Computed values

NiIrCu6 (P4/mmm), -1% biaxial strain in the (001) plane | r2SCAN | lattice constant a 5.108 Å | lattice constant c 3.601 Å | density 11.17 g/cm³ | mean distance to the nearest neighbour 2.516 Å | shortest distance from Ni to its first shell of neighbours 2.518 Å | longest distance from Ni to its first shell of neighbours 2.554 Å